First-principles data

Calculations on gaseous Sn(OH)(iPr-amd)⁻ (doublet, anion of: (N,N'-diisopropylacetamidinato)(hydroxo)tin) with ωB97X-D3(BJ) (remark: the ion is at best metastable) yield a Hirshfeld charge q(Sn) of -0.08 e, a q_Hirshfeld(OH) of -0.35 e, a Hirshfeld partial charge of the N,N'-diisopropylacetamidinate (amd) ligand of -0.57 e, an integrated spin density on the Sn atom (Hirshfeld partitioning) of 0.83, a Hirshfeld spin population of the OH ligand of 0.06 and a Hirshfeld spin population on the N,N'-diisopropylacetamidinato ligand of 0.11.